Simulation summary

Al2CS (P-4m2) by PBEsol on HSE06 bands+SOC → 300 K electron mobility averaged over x, y and z 825.9 cm²/Vs, basal-plane electron mobility at 300 K 817.6 cm²/Vs, mobility of electrons parallel to the c axis at T = 300 K 842.4 cm²/Vs, isotropically averaged hole mobility (T = 300 K) 167.5 cm²/Vs, in-plane (ab) hole mobility at 300 K 112.7 cm²/Vs, c-axis μp at 300 K 277.1 cm²/Vs